DFT results

SevenNet-l3i5 (machine-learned potential) run on hexagonal S₄TaV (space group P6̄m2, #187), Ta-site Nb, 1 in 4 (remark: doubtful: it includes the strain energy of another functional's geometry) finished: substitution energy = 0.13 eV
PET-OMat-S (machine-learned potential) run on orthorhombic B₆CoFe₂Ni₃ (space group Amm2, #38), Ni-site Cu (site 2 of 2), 1 in 6 finished: substitution energy = 1.22 eV